{"compound": "RuCo2", "system": "thin (100)-oriented layer, t_film ≈ 9 Å, surface ∥ parent {10-12}_hex", "method": "LDA", "work function Φ [eV]": 4.6}
{"compound": "NiSbS", "space_group": "P213", "system": "(001) surface, 6.0 Å film", "method": "r2SCAN", "work function Φ [eV]": 4.7}
{"compound": "TaAs2", "space_group": "C2/m", "system": "(100) surface, 12.3 Å film", "method": "PBE", "work function Φ [eV]": 4.8}
{"compound": "cubic VZn3", "space_group": "Pm-3m", "system": "(111) surface, slab thickness = 6.5 Å", "method": "PBEsol", "work function Φ [eV]": 4.4}
{"compound": "PdSn4", "system": "thin (110)-oriented layer, t ≈ 8 Å, outermost Sn atoms replaced with Pb", "method": "r2SCAN", "work function Φ [eV]": 4.0}
{"compound": "tetragonal Ti2Ag", "space_group": "I4/mmm", "system": "(001) surface, slab thickness = 11.8 Å", "method": "r2SCAN", "work function Φ [eV]": 3.9}
{"compound": "orthorhombic Zr3WRu2Si3", "space_group": "Amm2", "system": "(010) surface, slab thickness = 11.9 Å", "method": "BLYP", "work function Φ [eV]": 3.2}
{"compound": "In", "space_group": "I4/mmm", "system": "(001) surface, 4.6 Å film", "experiment": "In (I4/mmm): work function 4.2 eV", "method": "PW91", "work function Φ [eV]": 3.9}
{"compound": "monoclinic ordered ZrSe1.5Te0.5", "space_group": "Cm", "system": "two-dimensional (2D) nanosheet, thickness of 2 layers", "method": "PBE", "work function Φ [eV]": 5.0}
{"compound": "rhombohedral Nb2CN", "space_group": "R-3m", "system": "(11-20) surface, slab thickness = 6.3 Å", "method": "PBEsol", "work function Φ [eV]": 3.9}
{"compound": "HfVS4", "space_group": "P2/m", "system": "sheet, 1 layer", "method": "PBEsol", "work function Φ [eV]": 5.9}
{"compound": "cubic MnPd2Li", "space_group": "Fm-3m", "system": "(110) surface, slab thickness = 4.3 Å", "method": "PBEsol", "work function Φ [eV]": 4.2}